[DFT (r2SCAN)] ThPdAuSi₂ (space group No. 119): density = 10.68 g/cm³, energy above competing phases = -26 meV/atom, cohesive energy = 5.36 eV/atom, states at Fermi level = 0.29 per eV per atom
[r2SCAN+U] FeSi₅O₁₂ (space group No. 3): density = 2.71 g/cm³, energy above competing phases = 106 meV/atom